Calculations on Pb(Si) in disilicon dinitride oxide (space group Cmc2₁, No. 36) with r2SCAN with HSE06 band edges (remark: a further charge may be stable) yield an upper limit of the stable charge-state range of 1 e.

Calculations on W(Ge) in GeSi₃ (space group P4̄m2, No. 115) (ordered alloy) with hybrid DFT (HSE06) (remark: a charge may not be stable; this method missed its lab check) yield an upper limit of the stable charge-state range of 0.00 e and a lowest stable charge state of -1 e.

Calculations on Si(Ga) in gallium nitride with hybrid DFT (HSE06) (remark: a further charge may be stable; this method missed its lab check) yield an upper limit of the stable charge-state range of 1 e and a lowest stable charge state of 0.00 e.

Calculations on Y(Mo) in 2H-molybdenum disulphide with DD-RSH-CAM (remark: this method missed its lab check) yield an upper limit of the stable charge-state range of 0.00 e.

Calculations on Ti(Al) in YAG (YAG) (space group Ia3̄d, No. 230) (site 16a, first coordination shell 6 × O, average site–O distance 1.92 Å) with r2SCAN with HSE06 band edges (remark: this method missed its lab check) yield an upper limit of the stable charge-state range of 1 e.

Calculations on C(In) in bixbyite indium(III) oxide (space group Ia3̄, No. 206) (substitutional on Wyckoff letter d (multiplicity 24), surrounded by 6 oxygen atoms averaging 2.19 Å away) with DD-RSH-CAM (remark: this method missed its lab check) yield an upper limit of the stable charge-state range of 1 e and a lowest stable charge state of 0.00 e.

Calculations on Y(Ti) in cubic STO (space group Pm3̄m, No. 221) with DD-RSH-CAM (remark: a lower state may be missing; the carriers may be the host's own; a charge may not be stable; a further charge may be stable; this method missed its lab check) yield an upper limit of the stable charge-state range of 1 e.

With r2SCAN with HSE06 band edges, we obtain for Al on Hf's site in HfZrO4 (space group P-1) (an ordered alloy) (remark: this method missed its lab check) an upper limit of the stable charge-state range of 1 e and a lowest stable charge state of -1 e.

Calculations on Si(Ga) in CuAu-ordered AlGaAs₂ (ordered alloy) with DD-RSH-CAM (remark: this method missed its lab check) yield an upper limit of the stable charge-state range of 1 e and a lowest stable charge state of 0.00 e.

Calculations on Zr(Al) in InAl₇N₈ (indium aluminum nitride) (space group Cm, No. 8) (alloy with ordered site occupancy, 4b crystallographic site with 4 adjacent nitrogen atoms, 1.90 Å away on average) with hybrid DFT (HSE06) (remark: a further charge may be stable; this method missed its lab check) yield an upper limit of the stable charge-state range of 1 e and a lowest stable charge state of 0.00 e.

Calculations on Pt(Si) in zincblende GeSi with DD-RSH-CAM yield an upper limit of the stable charge-state range of 1 e and a lowest stable charge state of -1 e.

With hybrid DFT (HSE06), we obtain for Pb on W's site in free-standing monolayer 2H-WS2 (remark: a further charge may be stable) a largest stable q (signed) of 1 e and a most negative stable charge state of -2 e.